DFT results

We ran r2SCAN+rVV10 on the (001) facet of Er3CoI3 (erbium cobalt iodide) (P21/m, #11) (spin polarization neglected) and found that its surface energy σ is 0.19 J/m².
When PdSe (P42/mbc) is calculated with DFT-r2SCAN, the mass density is 7.66 g/cm³, the ΔE vs. competing phases is -22 meV per atom and the E_coh per atom is 3.70 eV/atom. When PdSe (P42/m) is measured, the density is 7.8 g/cm³.